{"compound": "Li7TaO6", "space_group": "R3", "method": "DFT-HSE06", "calculated band-gap energy [eV]": 6.14}
{"compound": "NiGa3", "space_group": "P4_2/mnm", "method": "DFT-HSE06", "calculated band-gap energy [eV]": 0.00}
{"compound": "VMoPt8", "space_group": "P4/m", "method": "BLYP", "calculated band-gap energy [eV]": 0.00}
{"compound": "MgCdS2", "space_group": "P3m1", "system": "-1% biaxial strain in the (10-10) plane", "method": "DFT-r2SCAN", "calculated band-gap energy [eV]": 2.49}
{"compound": "MgCd2HgSe4", "space_group": "P3m1", "method": "PBE0", "calculated band-gap energy [eV]": 1.84}
{"compound": "Y3AgO", "space_group": "P4/mbm", "method": "DFT-HSE06", "calculated band-gap energy [eV]": 0.00}
{"compound": "Mg2Au5P2", "space_group": "P4/mmm", "method": "r²SCAN+rVV10", "calculated band-gap energy [eV]": 0.00}
{"compound": "RnF3", "space_group": "P21/c", "method": "HSE06+D3", "calculated band-gap energy [eV]": 4.61}